When a free-standing (01-11) film of 6 cation layers cut from hexagonal (P-3m1) La2O3 (3.9 × 3.9 × 6.1 Å cell setting, 2×1 lateral supercell, uptake of 1 H$_{2}$O per 55 Å² of each surface) is calculated with r²SCAN on r²SCAN+rVV10 geometries (remark: not checked against measurements), the energy relative to the bulk hexagonal (P-3m1) phase and free H2O at 0 K is 79.2 meV per cation.